compound & symmetry & theory & result \\
\hline
monoclinic O4SbTiTl & P2_1/m, no. 11 & r²SCAN + SOC & valence-band spin splitting 0.00 meV; valence-band spin-splitting constant 0.00 eV Å; conduction-band spin splitting Δ_c 0.00 meV; spin-splitting coefficient α_CB 0.00 eV Å \\
monoclinic InPt2SnSr & P2_1/m, no. 11 & r2SCAN & average Bader volume of Sr 19.3 Å³; average Bader volume of Pt 27.7 Å³; average Bader volume of In 20.3 Å³; average Bader volume of Sn 21.9 Å³ \\
cubic AlCa3Mg & Pm-3m, no. 221 & r2SCAN & plasma frequency ω_p 3.34 eV; Fermi-surface rms average of v_F 4.62 ×10⁵ m/s; ρ·λ 21.8 ×10⁻¹⁶ Ω m² \\
monoclinic Ge6Mg7Y4 & C2/m, no. 12 & r2SCAN & minimum magnesium–germanium bond distance d_min 2.59 Å; minimum yttrium–germanium bond distance d_min 2.99 Å \\
triclinic Bi8Sn3 & P-1, no. 2 & r²SCAN+rVV10 & total DOS at the Fermi energy calculated with SOC 0.45 per eV per atom \\
orthorhombic H4I3N & Pnma, no. 62 & r²SCAN+rVV10 & splitting of the top two valence bands 0.00 eV \\
Sr2Mg2Ga & C2/c & r2SCAN & V_zz(Sr) -1.73 ×10²¹ V/m²; η_Q(Sr) 0.34; abs(C_Q) for Sr 12.8 MHz; highest Sr NQR frequency 2.11 MHz; V_zz(Mg) 0.99 ×10²¹ V/m²; η_Q(Mg) 0.66 \\
orthorhombic Mn2Si5Ta4 & Ibam, no. 72 & r2SCAN & plasma frequency ω_p 2.06 eV; Fermi-surface rms average of v_F 2.51 ×10⁵ m/s; ρ·λ 31.4 ×10⁻¹⁶ Ω m²; plasma frequency along the direction where it is lowest 1.28 eV; largest principal plasma frequency 2.37 eV; best-axis ρλ 23.7 ×10⁻¹⁶ Ω m² \\
triclinic C10H12Cl4MnN2 & P-1, no. 2 & r²SCAN+rVV10 & energy above the hull (EAH) 176 meV atom⁻¹; atomization energy per atom 4.59 eV per atom; density 1.65 g/cm^3 \\
monoclinic Au8PtZn2 & C2/m, no. 12 & r2SCAN & unscreened free-electron (Drude) plasma energy 7.31 eV; minimum Drude plasma frequency over polarization directions 7.07 eV; localised surface plasmon Q factor (−ε_1/ε_2) for 633 nm light 1.1; percentage of solar radiation absorbed by an opaque slab 26 %; luminous transmittance of a 10 nm thick film 38 %; bandwidth of hyperbolic dispersion 0.00 eV \\
tetragonal H2PoRa2 & I4/mmm, no. 139 & r²SCAN+rVV10 & m_h* (ab plane) 0.96 m0; c-axis hole mass m_h,c 26 m0 \\
rhombohedral HfMg3Rh4 & R-3m, no. 166 & r2SCAN & Bader partial charge averaged over Mg sites 1.59 e; Bader partial charge averaged over Hf sites 1.65 e; Bader partial charge averaged over Rh sites -1.60 e \\
Rb4ICl3 & I4/mmm & r²SCAN+rVV10 & energy above the hull (EAH) 39 meV atom⁻¹; atomization energy per atom 3.19 eV per atom; density 3.06 g/cm^3; formation enthalpy with spin-orbit coupling -2.096 eV per atom \\
PtAuZn4 & C2/m & r2SCAN & Bader partial charge averaged over Pt sites -1.11 e; Bader partial charge averaged over Au sites -0.88 e; Bader partial charge averaged over Zn sites 0.50 e \\
triclinic AgAuBr2F3 & P-1, no. 2 & HSE06 & calculated minimum direct band gap 1.55 eV; calculated E_g^SOC 1.45 eV \\
Fe4Ni4Rh5 & I4/m & r2SCAN & plasma frequency ω_p 3.61 eV; Fermi-surface rms average of v_F 3.26 ×10⁵ m/s; ρ·λ 15.1 ×10⁻¹⁶ Ω m²; plasma frequency along the direction where it is lowest 3.34 eV; largest principal plasma frequency 4.09 eV; best-axis ρλ 11.0 ×10⁻¹⁶ Ω m² \\
rhombohedral Ba6Co2N6O & R-3, no. 148 & r2SCAN & plasma frequency ω_p 0.78 eV; Fermi-surface rms average of v_F 1.26 ×10⁵ m/s; ρ·λ 111 ×10⁻¹⁶ Ω m²; plasma frequency along the direction where it is lowest 0.45 eV; largest principal plasma frequency 0.89 eV; best-axis ρλ 86.5 ×10⁻¹⁶ Ω m² \\
rhombohedral BrIn2LiS3 & R-3m, no. 166 & r²SCAN shifted to the HSE06 gap & ordinary-ray index of refraction at a wavelength of 589 nm 2.38; refractive index n_c at 589 nm 2.42 \\
rhombohedral Ir2Te3 & R-3c, no. 167 & r2SCAN & DOS at the Fermi level 0.053 per eV per atom \\
tetragonal Al4PtSi & P4/mmm, no. 123 & r2SCAN & E_form -0.50 eV per atom \\
Cs3Ce2NpTe6 & C2/m & HSE06 & calculated E_gap 1.93 eV \\
monoclinic Cl5KLiSc & C2/c, no. 15 & r²SCAN+rVV10 & average Bader volume of K 22.0 Å³; average Bader volume of Li 3.6 Å³; average Bader volume of Sc 9.6 Å³; average Bader volume of Cl 34.0 Å³ \\
cubic IrNb6Sb & Pm-3, no. 200 & r2SCAN & DOS at the Fermi level 1.11 per eV per atom \\
KCeMnWO6 & R3m & r²SCAN+U & net magnetization 0.00 μB per atom \\